DFT results

With r2SCAN+rVV10, we obtain for amorphous Bi50Ta50 oxide (remark: a learned potential made the glass) an average Born dynamical charge of bismuth of 4.24 e, an average Born dynamical charge of oxygen of -2.60 e and an average Born dynamical charge of tantalum of 6.06 e.

With r2SCAN+rVV10, we obtain for a-AlBOx (Al:B = 79:21) (remark: a learned potential made the glass) an average Born dynamical charge of aluminum of 2.78 e, an average Born dynamical charge of boron of 2.23 e and an average Born dynamical charge of oxygen of -1.78 e.

Calculations on a-Se₀.₅₆Sb₀.₄₄ with r2SCAN+rVV10 (remark: a learned potential made the glass) yield an average Born dynamical charge of antimony of 2.80 e and an average Born dynamical charge of selenium of -2.20 e.

With r2SCAN+rVV10, we obtain for amorphous silicon aluminum zirconium oxynitride (Si₀.₇Al₀.₂₂Zr₀.₀₈O₀.₈₆₈N₀.₆₈₂) (remark: a learned potential made the glass) an average Born dynamical charge of aluminum of 2.81 e, an average Born dynamical charge of nitrogen of -2.29 e, an average Born dynamical charge of oxygen of -1.97 e, an average Born dynamical charge of silicon of 3.26 e and an average Born dynamical charge of zirconium of 4.51 e.

With r2SCAN+rVV10, we obtain for a-In₀.₇₁Si₀.₂₉O₁.₆₅ (remark: a learned potential made the glass) an average Born dynamical charge of indium of 3.22 e, an average Born dynamical charge of oxygen of -1.96 e and an average Born dynamical charge of silicon of 3.24 e.

With r2SCAN+rVV10, we obtain for a-Ta₀.₆₁Nb₀.₁₇Bi₀.₁₁Ge₀.₁₁O₂.₃₃ (remark: a learned potential made the glass) an average Born dynamical charge of bismuth of 4.41 e, an average Born dynamical charge of germanium of 4.08 e, an average Born dynamical charge of niobium of 6.02 e, an average Born dynamical charge of oxygen of -2.50 e and an average Born dynamical charge of tantalum of 6.31 e.

With r2SCAN+rVV10, we obtain for amorphous Sn76Si24 oxide (remark: a learned potential made the glass) an average Born dynamical charge of oxygen of -1.93 e, an average Born dynamical charge of silicon of 3.41 e and an average Born dynamical charge of tin of 4.01 e.

With r2SCAN+rVV10, we obtain for a-Hf₀.₅₇Al₀.₃₁Si₀.₀₆Ti₀.₀₆O₁.₈₄ (remark: a learned potential made the glass) an average Born dynamical charge of aluminum of 3.02 e, an average Born dynamical charge of hafnium of 4.87 e, an average Born dynamical charge of oxygen of -2.28 e, an average Born dynamical charge of silicon of 3.52 e and an average Born dynamical charge of titanium of 4.58 e.

Calculations on amorphous aluminum lanthanum boron oxynitride (Al₀.₇₉La₀.₁₄B₀.₀₇O₁.₂₈₆N₀.₁₄₃) with r2SCAN+rVV10 (remark: a learned potential made the glass) yield an average Born dynamical charge of aluminum of 2.71 e, an average Born dynamical charge of boron of 2.03 e, an average Born dynamical charge of lanthanum of 3.93 e, an average Born dynamical charge of nitrogen of -2.18 e and an average Born dynamical charge of oxygen of -1.96 e.

With r2SCAN+rVV10, we obtain for a-Ti₀.₆Bi₀.₄O₁.₈ (remark: a learned potential made the glass) an average Born dynamical charge of bismuth of 4.55 e, an average Born dynamical charge of oxygen of -2.72 e and an average Born dynamical charge of titanium of 5.12 e.

Calculations on a-Zn₀.₇₉Ge₀.₂₁Ox with r2SCAN+rVV10 (remark: a learned potential made the glass) yield an average Born dynamical charge of germanium of 3.30 e, an average Born dynamical charge of oxygen of -1.94 e and an average Born dynamical charge of zinc of 2.09 e.

Calculations on amorphous Si85Al15 oxynitride with 52% N with r2SCAN+rVV10 (remark: a learned potential made the glass) yield an average Born dynamical charge of aluminum of 2.85 e, an average Born dynamical charge of nitrogen of -2.27 e, an average Born dynamical charge of oxygen of -1.91 e and an average Born dynamical charge of silicon of 3.26 e.